First-principles data

According to r2SCAN shifted to the HSE06 gap, Nb4Rh5Bi5 (I-4) has a long-wavelength limit of the optical refractive index n∞ of 4.44, an ε∞ of 19.7, a n(589 nm) of 6.20, a static electronic birefringence of 0.021, a 589 nm birefringence of 0.281 and a direct absorption onset at α = 1 μm⁻¹ of 1.67 eV.

According to r2SCAN shifted to the HSE06 gap, Ti2Ni2GaSb (I-42d) has a long-wavelength limit of the optical refractive index n∞ of 4.64, an ε∞ of 21.5, a n(589 nm) of 4.75, a static electronic birefringence of 0.006, a 589 nm birefringence of 0.712 and a direct absorption onset at α = 1 μm⁻¹ of 1.04 eV.

According to r2SCAN shifted to the HSE06 gap, SrNdAgS3 (C2/m) has a long-wavelength limit of the optical refractive index n∞ of 2.43, an ε∞ of 5.91, a n(589 nm) of 2.62, a static electronic birefringence of 0.035, a 589 nm birefringence of 0.080 and a direct absorption onset at α = 1 μm⁻¹ of 2.50 eV.

At the r2SCAN shifted to the HSE06 gap level, Ba2SrNpO6 (P21/c) shows a long-wavelength limit of the optical refractive index n∞ of 1.93, an ε∞ of 3.71, a n(589 nm) of 1.96, a static electronic birefringence of 0.015, a 589 nm birefringence of 0.015 and an Abbe no. of 38.

At the r2SCAN+U shifted to the HSE06 gap level, Gd2MnSbO7 (Imma) shows a long-wavelength limit of the optical refractive index n∞ of 2.06, an ε∞ of 4.26, a n(589 nm) of 2.14, a static electronic birefringence of 0.128, a 589 nm birefringence of 0.135 and a direct absorption onset at α = 1 μm⁻¹ of 2.42 eV.

According to r2SCAN+rVV10 shifted to the HSE06 gap, C6H6I2N2O (P-1) has a long-wavelength limit of the optical refractive index n∞ of 2.07, an ε∞ of 4.28, a n(589 nm) of 2.21, a static electronic birefringence of 0.882, a 589 nm birefringence of 1.118 and a direct absorption onset at α = 1 μm⁻¹ of 3.11 eV.

At the r2SCAN shifted to the HSE06 gap level, Ba2La3Ti3NbO15 (P3c1) shows a long-wavelength limit of the optical refractive index n∞ of 2.17, an ε∞ of 4.72, a n(589 nm) of 2.23, a static electronic birefringence of 0.126, a 589 nm birefringence of 0.139 and an Abbe no. of 28.

At the r2SCAN shifted to the HSE06 gap level, Na2HoErS4 (P2/m) shows a long-wavelength limit of the optical refractive index n∞ of 2.21, an ε∞ of 4.90, a n(589 nm) of 2.31, a static electronic birefringence of 0.113, a 589 nm birefringence of 0.140 and an Abbe no. of 16.

According to r2SCAN+U shifted to the HSE06 gap, MnCmTeO6 (C2/c) has a long-wavelength limit of the optical refractive index n∞ of 2.00, an ε∞ of 3.99, a n(589 nm) of 2.05, a static electronic birefringence of 0.150, a 589 nm birefringence of 0.178 and an Abbe no. of 24.

According to r2SCAN+rVV10 shifted to the HSE06 gap, Cs2NaAs7 (P21/c) has a long-wavelength limit of the optical refractive index n∞ of 2.60, an ε∞ of 6.78, a n(589 nm) of 3.04, a static electronic birefringence of 0.047, a 589 nm birefringence of 0.054 and a direct absorption onset at α = 1 μm⁻¹ of 2.27 eV.

According to r2SCAN+U shifted to the HSE06 gap, ordered Sr0.5Ca0.5MnO3 (Cmmm) has a long-wavelength limit of the optical refractive index n∞ of 2.60, an ε∞ of 6.77, a n(589 nm) of 2.99, a static electronic birefringence of 0.062, a 589 nm birefringence of 0.164 and a direct absorption onset at α = 1 μm⁻¹ of 2.44 eV.

According to r2SCAN+rVV10 shifted to the HSE06 gap, ordered CsGdTe0.5S1.5 (P3m1) has a long-wavelength limit of the optical refractive index n∞ of 2.34, an ε∞ of 5.46, a n(589 nm) of 2.57, a static electronic birefringence of 0.094, a 589 nm birefringence of 0.229 and a direct absorption onset at α = 1 μm⁻¹ of 2.41 eV.